formula	space group	theory	result
Cs4In2BiSb3	Cmcm	r²SCAN+rVV10	magnetic moment 0.00 μB per atom
K1 Te3 W3	P6_3/m	r²SCAN+rVV10	formation energy -0.38 eV per atom
Co1 H6 Sc1	R-3m	r2SCAN	volume 6.4 Å³ per atom
SrIr2P2	P3221	HSE06	theoretical band gap 0.62 eV
Al1 Ba2 Rb1 Te4	Pnma	r²SCAN+rVV10	theoretical band gap 2.49 eV
Al1 Cu1 Se4 Zn2	I-42m	r2SCAN	theoretical band gap 1.47 eV
B1 Be1 Ga1 O4	I2_12_12_1	HSE06	theoretical least direct gap 6.34 eV
Ag2 Na1(1 0 0) surface	Fd-3m	r2SCAN	work function 3.45 eV